Computed values

PBEsol run on YNiIn2 [Cmcm], r²SCAN meta-GGA geometry, axes labelled b, c, a from longest to shortest finished: ballistic conductance per area (across the (001) plane) = 0.314 ×10¹⁵ S/m², ballistic conductance per area (across the (100) plane) = 0.462 ×10¹⁵ S/m², ballistic conductance per area (across the (010) plane) = 0.327 ×10¹⁵ S/m², ballistic conductance per area (across the (110) plane) = 0.452 ×10¹⁵ S/m², ballistic conductance per area (across the (101) plane) = 0.435 ×10¹⁵ S/m², ballistic conductance per area (across the (011) plane) = 0.354 ×10¹⁵ S/m²
r2SCAN-D4//ωB97X-D3(BJ) run on the gas-phase dissociation CH3CCl3 → CCl3CH2 + H, parent molecule: 1,1,1-trichloroethane (remark: not checked against measurements) finished: bond dissociation energy at 0 K = 4.14 eV